Computed values

DD-r²SCAN gives Tc at the Ti position in tetragonal SrTiO$_{3}$ in No. 140 (spin-polarized, total moment 0 μB at charge state +3 and 1 μB at charge state +2) (remark: depends on the cell's size; may include a distortion of the host itself; such values missed their lab check) a Franck–Condon relaxation energy in charge state +3 after a vertical transition from charge state +2 of 0.88 eV, a Huang–Rhys factor for lattice relaxation after the charge-state change +2 → +3, evaluated in charge state +3 of 18, an effective mode energy in charge state +3, one-dimensional +3/+2 configuration coordinate of 40 meV, a Franck–Condon relaxation energy in charge state +2 after a vertical transition from charge state +3 of 0.88 eV, a Huang–Rhys factor for lattice relaxation after the charge-state change +3 → +2, evaluated in charge state +2 of 18 and an effective mode energy in charge state +2, one-dimensional +3/+2 configuration coordinate of 40 meV.

DD-r²SCAN predicts that C at the B position in h-BN (spin-polarized, total moment 1 μB at charge state 0 and 0 μB at charge state -1) (remark: such values missed their lab check) has a Franck–Condon relaxation energy in charge state 0 after a vertical transition from charge state -1 of 1.03 eV, a Huang–Rhys factor for lattice relaxation after the charge-state change -1 → 0, evaluated in charge state 0 of 25, an effective mode energy in charge state 0, one-dimensional 0/-1 configuration coordinate of 37 meV, a Franck–Condon relaxation energy in charge state -1 after a vertical transition from charge state 0 of 0.67 eV, a Huang–Rhys factor for lattice relaxation after the charge-state change 0 → -1, evaluated in charge state -1 of 11 and an effective mode energy in charge state -1, one-dimensional 0/-1 configuration coordinate of 55 meV.

hybrid DFT (HSE06) predicts that Tc at the Al position in sapphire (Al$_{2}$O$_{3}$) (spin-polarized, total moment 1 μB at charge state -1 and 0 μB at charge state -2) (remark: a lower electronic state was found; such values missed their lab check) has a Franck–Condon relaxation energy in charge state -1 after a vertical transition from charge state -2 of 1.28 eV, a Huang–Rhys factor for lattice relaxation after the charge-state change -2 → -1, evaluated in charge state -1 of 19, an effective mode energy in charge state -1, one-dimensional -1/-2 configuration coordinate of 57 meV, a Franck–Condon relaxation energy in charge state -2 after a vertical transition from charge state -1 of 1.19 eV, a Huang–Rhys factor for lattice relaxation after the charge-state change -1 → -2, evaluated in charge state -2 of 18 and an effective mode energy in charge state -2, one-dimensional -1/-2 configuration coordinate of 55 meV.

hybrid DFT (HSE06) predicts that As at the O position in c-In$_{2}$O$_{3}$ (total magnetic moment 0 μB for q = +3 and 1 μB for q = +2, metastable configuration at q = +3) (remark: it has rearranged away from the named sites; a lower electronic state was found; one charge is never the lowest (negative U); such values missed their lab check) has a Franck–Condon relaxation energy in charge state +3 after a vertical transition from charge state +2 of 2.25 eV.

HISS predicts that W on Ti's site in rutile TiO2 in P42/mnm (net spin 1 μB at charge +1 and 2 μB at charge 0) (remark: depends on the cell's size; such values missed their lab check) has a Franck–Condon relaxation energy in charge state +1 after a vertical transition from charge state 0 of 1.12 eV, a Huang–Rhys factor for lattice relaxation after the charge-state change 0 → +1, evaluated in charge state +1 of 17, an effective mode energy in charge state +1, one-dimensional +1/0 configuration coordinate of 59 meV and an effective mode energy in charge state 0, one-dimensional +1/0 configuration coordinate of 56 meV.

DD-r²SCAN gives Hf on Si's site next to interstitial F in α-quartz SiO2 in P3221 (net spin 0 μB at charge +1 and 1 μB at charge 0, in a metastable form at charge 0) (remark: it has rearranged away from the named sites; the same atoms are lower as another defect; a lower electronic state was found; such values missed their lab check) a Franck–Condon relaxation energy in charge state +1 after a vertical transition from charge state 0 of 3.49 eV and a Franck–Condon relaxation energy in charge state 0 after a vertical transition from charge state +1 of 7.72 eV.

hybrid DFT (HSE06) gives O at the N position next to B at the Si position in beta-Si$_{3}$N$_{4}$ in No. 176 (N site with Si coordination number 3 and average bond distance 1.73 Å, supercell moment 0 μB for charge 0, 1 μB for charge -1) (remark: one charge is never the lowest (negative U); from an extrapolated curve; such values missed their lab check) a Franck–Condon relaxation energy in charge state -1 after a vertical transition from charge state 0 of 0.76 eV and a Huang–Rhys factor for lattice relaxation after the charge-state change 0 → -1, evaluated in charge state -1 of 10.

DFT (r2SCAN) predicts that a vacancy on the C sublattice next to vanadium at the Si position in 4H-SiC (C at the h site, Si at the k site, total moment 1 μB for q = +2 and 2 μB for q = +1, metastable geometry for q = +1) (remark: such values missed their lab check) has a Franck–Condon relaxation energy in charge state +2 after a vertical transition from charge state +1 of 0.33 eV, a Huang–Rhys factor for lattice relaxation after the charge-state change +1 → +2, evaluated in charge state +2 of 6.3, an effective mode energy in charge state +2, one-dimensional +2/+1 configuration coordinate of 43 meV, a Franck–Condon relaxation energy in charge state +1 after a vertical transition from charge state +2 of 0.35 eV, a Huang–Rhys factor for lattice relaxation after the charge-state change +2 → +1, evaluated in charge state +1 of 6.8 and an effective mode energy in charge state +1, one-dimensional +2/+1 configuration coordinate of 44 meV.